First-principles data

tetragonal Pb2SeS (P4/mmm, No. 123), (110) surface, 9.2-Å-thick slab / DFT-LDA / E_vac − E_VBM: 4.73 eV
chalcopyrite GaAgS2, (110) surface, 8.0-Å-thick slab / GGA-PBEsol / E_vac − E_VBM: 5.98 eV
MoSeTe (R3m), sheet, 1 layer / DFT-LDA (remark: doubtful) / E_vac − E_VBM: 5.00 eV
hafnon (HfSiO4), (110) surface, 4.7-Å-thick slab / HSE06@PBE / E_vac − E_VBM: 9.12 eV
monoclinic GeSiO4 (P2_1, No. 4), (001) surface, 7.0-Å-thick slab / GGA-PBEsol / E_vac − E_VBM: 8.07 eV
TiO2-II, (010) surface, 8.4-Å-thick slab / r²SCAN / E_vac − E_VBM: 7.47 eV; vs measured: TiO2 (phase not stated): ionisation energy 7.3 eV
trigonal Sn3GeS4Se4 (P3m1, No. 156), two-dimensional (2D) nanosheet, 2 layers thick / HSE06@PBE (remark: doubtful) / E_vac − E_VBM: 6.71 eV
B1 MgSe, (001) surface, 8.2-Å-thick slab / GGA-PBEsol / E_vac − E_VBM: 5.38 eV